| formula | symmetry | system | functional | K_0 [GPa] |
|---|---|---|---|---|
| Pt3Cu3Ga2 | #47 | using the Ag3Cu3Ga2 cell parameters | DFT (PBEsol) | 144 |
| Ru2NiPtSi2 | #123 | - | HSE06 hybrid DFT | 240 |
| LaVSe4 | #88 | - | PET-OMAD-S (machine-learned potential) | 46 |
| Ga5N2PAs2 | #160 | - | PET-MAD-S 1.6 (machine-learned potential) | 95 |
| WNbPt2 | #65 | - | BEEF-vdW | 251 |
| Fe2Pt2CoNi2 | #12 | - | PET-OMat-S (machine-learned potential) | 159 |
| C8H6Se2 | #14 | - | r2SCAN+D3(BJ) | 11 |
| Mn6CO2 | #162 | under an applied pressure of 10 GPa | DFT (PBEsol) | 203 |
| VCo3 | #139 | - | PET-OMat-S (machine-learned potential) | 198 |
| Ba5Ga5Ge | #187 | - | PET-OMAD-S (machine-learned potential) | 31 |
| Li2CaAsP | #8 | - | PET-OMat-S (machine-learned potential) | 47 |
| NbRh5 | #65 | - | MACE-MPA-0 (machine-learned potential) | 255 |
| ordered Rb0.5K0.5C | #9 | - | PET-OMAD-S (machine-learned potential) | 15 |
| KYCoCl6 | #149 | - | DFT (PBEsol) | 18 |
| dicobalt phosphide | #139 | - | HSEsol | 278 |
| ordered Mg0.5Cd0.5Te | #38 | - | r2SCAN meta-GGA | 22 |
| SrAg4Ge3 | #123 | - | DFT (PBEsol) | 78 |
| Cr2FeCo9N3 | P-3m1 | - | SevenNet-l3i5 (machine-learned potential) | 170 |
| Ba2BiNbO6 | #2 | - | SevenNet-0 (machine-learned potential) | 123 |
| Rb2Si3Te5 | C2/m | - | DFT (PBEsol) | 20 |
| ScTaMoIr | #216 | using the TiTaMoIr cell parameters | r2SCAN meta-GGA | 256 |
| TaW2 | Fd-3m | - | DFT (PBEsol) | 275 |
| CuAsSeTe | #166 | - | PET-OMat-S+D3(BJ) (machine-learned potential) | 50 |
| Ta8Cd | #139 | - | PET-OMAD-S (machine-learned potential) | 173 |